Relaxed structures from a DFT study of P on Si's site next to Y on Zr's site in ZrSiO4 (I41/amd)

They can include metastable forms, forms that only their symmetry keeps from distorting, and reference structures, such as a clean host or a free molecule. Many lattices were held, and may come from another functional. Learned potentials proposed many of the starting structures, and made any amorphous part.

A supercell with the defect (64 O, 1 P, 15 Si, 1 Y and 15 Zr atoms), relaxed in r2SCAN:
96
Lattice="6.6228 6.6228 5.988 -6.6228 -6.6228 5.988 6.6228 -6.6228 -5.988" pbc="T T T"
O 6.623 -6.191 -4.811
Si 6.623 -4.968 -3.751
O 5.408 -4.968 -2.672
O 7.838 -4.968 -2.672
Zr 3.347 -4.968 -2.251
O 3.311 -9.501 -1.821
O 3.313 -7.063 -1.828
O 3.312 -2.873 -1.827
O 9.933 -2.872 -1.828
O 6.623 -2.874 -1.166
Si 3.312 -8.28 -0.75
Zr 6.623 -4.968 -0.757
Si 9.934 -1.656 -0.75
Si 3.312 -1.656 -0.75
O 2.189 -4.968 -0.386
O 4.585 -4.968 -0.311
O 2.099 -8.286 0.329
O 4.536 -8.282 0.319
O 4.536 -1.654 0.319
O 8.709 -1.654 0.319
O 2.099 -1.65 0.329
O 11.147 -1.65 0.329
Zr 0 -8.268 0.743
Si 3.344 -4.968 0.737
Zr 0 -1.668 0.743
Zr 6.623 -1.7 0.757
O 0 -10.367 1.177
O 6.623 -6.185 1.175
O 6.623 -3.751 1.176
O 6.623 0.472 1.218
O 0 -6.226 1.26
O 0 -3.71 1.26
O 3.315 -6.184 1.816
O 3.315 -3.751 1.816
O 3.298 0.435 1.821
O 9.948 0.435 1.821
Zr 3.304 -8.275 2.244
Zr 3.304 -1.66 2.244
Zr 9.941 -1.66 2.244
P 6.623 1.655 2.212
Si 0 -4.968 2.265
Si 6.623 -4.968 2.251
O -1.224 -8.287 2.686
O 1.224 -8.287 2.686
O 5.407 -1.676 2.656
O 7.838 -1.676 2.656
O -1.224 -1.648 2.686
O 1.224 -1.648 2.686
O 5.417 1.655 3.15
O 7.829 1.655 3.15
O -1.219 -4.968 3.345
O 1.219 -4.968 3.345
O 5.398 -4.968 3.307
O 7.848 -4.968 3.308
Si 0 -8.275 3.749
Zr -3.317 -4.968 3.741
Zr 3.317 -4.967 3.741
Si 0 -1.661 3.749
Si 6.623 -1.701 3.739
Zr 3.276 1.655 3.738
O -3.312 -7.058 4.168
O 3.311 -7.057 4.168
O 3.312 -2.877 4.167
O 3.31 -0.439 4.161
O 0 -7.063 4.839
O 0 -2.873 4.839
O 6.623 -2.929 4.795
O 6.623 -0.52 4.824
O 0 -0.439 4.822
O 6.622 3.83 4.824
Zr 0 -4.968 5.202
Zr 6.623 -4.968 5.248
Si 3.311 -1.657 5.238
Y 6.623 1.655 5.26
O 4.433 1.656 5.602
O -4.521 -4.967 5.658
O -2.077 -4.968 5.683
O 2.076 -4.967 5.683
O 4.521 -4.967 5.658
O 2.038 1.656 5.677
O 2.087 -1.659 6.307
O 4.524 -1.663 6.317
Si -3.311 -4.968 6.738
Si 3.311 -4.967 6.738
Zr 0 -1.613 6.745
Si 3.279 1.655 6.725
O 0 -3.785 7.206
O -3.325 -3.747 7.809
O 3.325 -3.748 7.809
O 3.307 0.439 7.804
O 3.307 2.872 7.804
Zr 3.318 -1.653 8.232
O -1.216 -1.636 8.644
O 1.215 -1.636 8.645
Si -0.001 -1.611 9.727
O -0.001 -0.384 10.784

A supercell with the defect (64 O, 1 P, 15 Si, 1 Y and 15 Zr atoms), relaxed in HSE06:
96
Lattice="6.6228 6.6228 5.988 -6.6228 -6.6228 5.988 6.6228 -6.6228 -5.988" pbc="T T T"
O 6.623 -6.188 -4.815
Si 6.623 -4.968 -3.752
O 5.411 -4.968 -2.668
O 7.834 -4.968 -2.668
Zr 3.351 -4.968 -2.252
O 3.312 -9.498 -1.825
O 3.315 -7.066 -1.832
O 3.315 -2.87 -1.832
O 9.931 -2.869 -1.832
O 6.623 -2.87 -1.162
Zr 6.622 -4.967 -0.757
Si 3.313 -8.28 -0.75
Si 3.313 -1.656 -0.75
Si 9.933 -1.656 -0.75
O 2.196 -4.968 -0.392
O 4.584 -4.967 -0.315
O 2.102 -8.284 0.333
O 4.533 -8.281 0.324
O 2.102 -1.652 0.333
O 4.533 -1.655 0.324
O 8.713 -1.655 0.324
O 11.143 -1.651 0.333
Zr 0 -8.267 0.743
Si 3.345 -4.968 0.737
Zr 0 -1.67 0.743
Zr 6.623 -1.703 0.758
O 0 -10.371 1.173
O 6.623 -6.181 1.173
O 6.623 -3.754 1.173
O 6.623 0.475 1.213
O 0 -6.224 1.258
O 0 -3.713 1.258
O 3.316 -6.18 1.82
O 3.316 -3.755 1.82
O 3.296 0.438 1.825
O 9.949 0.438 1.825
Zr 3.303 -8.275 2.244
Zr 3.303 -1.66 2.244
Zr 9.942 -1.66 2.244
P 6.623 1.655 2.21
Si 0 -4.968 2.266
Si 6.623 -4.968 2.252
O -1.221 -8.287 2.682
O 1.22 -8.287 2.682
O 5.41 -1.677 2.653
O 7.835 -1.677 2.653
O -1.22 -1.649 2.682
O 1.221 -1.649 2.682
O 5.419 1.655 3.149
O 7.826 1.655 3.15
O -1.215 -4.968 3.35
O 5.401 -4.968 3.312
O 7.845 -4.968 3.312
O 1.216 -4.968 3.35
Si 0 -8.275 3.749
Zr -3.319 -4.968 3.741
Zr 3.319 -4.968 3.741
Si 0 -1.66 3.749
Si 6.623 -1.703 3.74
Zr 3.27 1.655 3.736
O -3.311 -7.061 4.164
O 3.311 -7.061 4.163
O 3.312 -2.875 4.164
O 3.308 -0.444 4.156
O 0 -7.065 4.843
O 0 -2.87 4.843
O 6.623 -2.928 4.8
O 6.623 -0.526 4.83
O 0 -0.442 4.826
O 6.623 3.836 4.83
Zr 0 -4.968 5.199
Zr 6.623 -4.968 5.249
Si 3.31 -1.657 5.238
Y 6.623 1.655 5.261
O 4.427 1.655 5.596
O -4.517 -4.967 5.653
O -2.08 -4.967 5.678
O 2.08 -4.967 5.678
O 4.517 -4.967 5.653
O 2.038 1.656 5.673
O 2.09 -1.658 6.312
O 4.521 -1.661 6.321
Si -3.311 -4.967 6.737
Si 3.31 -4.967 6.737
Zr 0 -1.609 6.746
Si 3.277 1.655 6.725
O 0 -3.787 7.202
O -3.327 -3.75 7.813
O 3.327 -3.75 7.813
O 3.306 0.443 7.808
O 3.306 2.868 7.808
Zr 3.319 -1.652 8.232
O -1.213 -1.635 8.641
O 1.212 -1.634 8.641
Si 0 -1.609 9.728
O 0 -0.385 10.788

A supercell with the defect (64 O, 1 P, 15 Si, 1 Y and 15 Zr atoms), relaxed in PBEsol:
96
Lattice="6.6228 6.6228 5.988 -6.6228 -6.6228 5.988 6.6228 -6.6228 -5.988" pbc="T T T"
O 6.623 -6.193 -4.822
Si 6.623 -4.968 -3.751
O 5.405 -4.968 -2.661
O 7.84 -4.968 -2.661
Zr 3.346 -4.968 -2.252
O 3.311 -9.503 -1.832
O 3.312 -7.06 -1.839
O 3.312 -2.875 -1.839
O 9.933 -2.875 -1.839
O 6.622 -2.876 -1.155
Zr 6.623 -4.968 -0.757
Si 3.312 -8.279 -0.75
Si 3.312 -1.656 -0.75
Si 9.934 -1.656 -0.75
O 2.185 -4.967 -0.398
O 4.585 -4.968 -0.323
O 2.096 -8.286 0.34
O 4.539 -8.282 0.331
O 4.538 -1.653 0.331
O 8.707 -1.653 0.331
O 2.096 -1.649 0.34
O 11.15 -1.649 0.34
Zr 0 -8.269 0.744
Si 3.342 -4.968 0.737
Zr 0 -1.667 0.744
Zr 6.623 -1.698 0.757
O 0 -10.365 1.166
O 0 -6.23 1.249
O 6.623 -6.187 1.164
O 0 -3.706 1.25
O 6.623 -3.748 1.164
O 6.623 0.468 1.206
O 3.314 -6.187 1.827
O 3.314 -3.749 1.827
O 3.297 0.432 1.832
O 9.948 0.432 1.832
Zr 3.304 -8.275 2.244
Zr 3.304 -1.66 2.244
Zr 9.941 -1.66 2.244
P 6.623 1.655 2.213
Si 0 -4.968 2.265
Si 6.623 -4.968 2.251
O 5.404 -1.675 2.646
O 7.841 -1.675 2.646
O -1.227 -8.287 2.675
O 1.227 -8.287 2.675
O -1.227 -1.648 2.675
O 1.226 -1.648 2.675
O 5.412 1.655 3.161
O 7.833 1.655 3.162
O 5.395 -4.968 3.319
O 7.851 -4.968 3.319
O -1.221 -4.968 3.356
O 1.221 -4.968 3.356
Si 0 -8.275 3.749
Zr -3.317 -4.968 3.741
Zr 3.317 -4.968 3.741
Si 0 -1.661 3.749
Si 6.623 -1.7 3.74
Zr 3.276 1.655 3.736
O 3.311 -0.437 4.149
O -3.312 -7.055 4.156
O 3.312 -7.055 4.156
O 3.312 -2.88 4.156
O 6.623 -2.93 4.808
O 6.623 -0.515 4.836
O 0 -0.437 4.833
O 6.622 3.825 4.836
O 0 -7.06 4.851
O 0 -2.876 4.851
Zr 0 -4.968 5.204
Zr 6.623 -4.968 5.248
Si 3.311 -1.657 5.238
Y 6.623 1.655 5.262
O -4.524 -4.967 5.646
O 4.524 -4.967 5.646
O 4.438 1.656 5.59
O -2.074 -4.967 5.671
O 2.074 -4.967 5.671
O 2.037 1.655 5.665
O 2.084 -1.66 6.319
O 4.527 -1.663 6.328
Si -3.312 -4.967 6.737
Si 3.311 -4.967 6.737
Zr 0 -1.615 6.745
Si 3.28 1.655 6.725
O 0 -3.781 7.194
O -3.326 -3.745 7.82
O 3.325 -3.745 7.82
O 3.308 0.436 7.814
O 3.308 2.874 7.815
Zr 3.318 -1.652 8.232
O -1.218 -1.637 8.634
O 1.218 -1.637 8.634
Si 0 -1.612 9.728
O 0 -0.382 10.796

A supercell with the defect (64 O, 1 P, 15 Si, 1 Y and 15 Zr atoms), relaxed in RPBE:
96
Lattice="6.6228 6.6228 5.988 -6.6228 -6.6228 5.988 6.6228 -6.6228 -5.988" pbc="T T T"
O 6.623 -6.198 -4.813
Si 6.623 -4.968 -3.751
O 5.402 -4.968 -2.669
O 7.844 -4.968 -2.669
Zr 3.347 -4.968 -2.25
O 3.311 -9.507 -1.823
O 3.311 -7.056 -1.829
O 3.311 -2.88 -1.829
O 9.934 -2.879 -1.829
O 6.622 -2.88 -1.165
Zr 6.623 -4.968 -0.758
Si 9.934 -1.656 -0.75
Si 3.312 -8.279 -0.75
Si 3.311 -1.656 -0.75
O 2.179 -4.967 -0.388
O 4.588 -4.968 -0.313
O 2.092 -8.286 0.33
O 4.542 -8.283 0.321
O 4.542 -1.653 0.321
O 8.703 -1.653 0.321
O 2.092 -1.65 0.33
O 11.154 -1.65 0.33
Zr 0 -8.267 0.742
Si 3.341 -4.968 0.737
Zr 0 -1.669 0.742
Zr 6.623 -1.7 0.757
O 0 -10.361 1.175
O 6.623 -6.191 1.174
O 6.623 -3.745 1.174
O 6.623 0.463 1.213
O 0 -6.232 1.256
O 0 -3.704 1.256
O 3.313 -6.191 1.818
O 3.313 -3.745 1.818
O 3.297 0.428 1.823
O 9.948 0.428 1.823
Zr 3.304 -8.275 2.244
Zr 3.304 -1.66 2.244
Zr 9.941 -1.66 2.244
P 6.623 1.655 2.214
Si 0 -4.968 2.264
Si 6.623 -4.968 2.252
O -1.231 -8.288 2.684
O 1.23 -8.288 2.684
O 5.4 -1.674 2.655
O 7.845 -1.674 2.655
O -1.231 -1.648 2.684
O 1.23 -1.648 2.684
O 5.408 1.655 3.16
O 7.837 1.655 3.161
O -1.225 -4.968 3.345
O 1.226 -4.968 3.346
O 5.391 -4.968 3.31
O 7.855 -4.968 3.31
Si 0 -8.275 3.748
Zr -3.317 -4.968 3.741
Zr 3.318 -4.968 3.741
Si 0 -1.661 3.748
Si 6.623 -1.699 3.74
Zr 3.276 1.655 3.738
O -3.312 -7.051 4.165
O 3.312 -7.051 4.165
O 3.312 -2.884 4.165
O 3.312 -0.433 4.159
O 0 -7.056 4.841
O 0 -2.88 4.841
O 6.623 -2.933 4.798
O 6.623 -0.51 4.826
O 0 -0.433 4.823
O 6.622 3.82 4.826
Zr 0 -4.968 5.201
Si 3.311 -1.656 5.238
Zr 6.623 -4.968 5.25
Y 6.623 1.655 5.262
O 4.443 1.656 5.6
O -4.528 -4.967 5.656
O -2.071 -4.968 5.68
O 2.071 -4.967 5.68
O 4.528 -4.967 5.656
O 2.034 1.656 5.675
O 2.08 -1.66 6.309
O 4.531 -1.663 6.319
Si -3.311 -4.968 6.738
Si 3.311 -4.967 6.738
Zr 0 -1.613 6.745
Si 3.281 1.655 6.725
O 0 -3.776 7.201
O -3.326 -3.741 7.811
O 3.325 -3.741 7.811
O 3.31 0.432 7.806
O 3.309 2.878 7.806
Zr 3.319 -1.652 8.232
O -1.223 -1.638 8.643
O 1.222 -1.638 8.643
Si 0 -1.614 9.728
O -0.001 -0.38 10.787
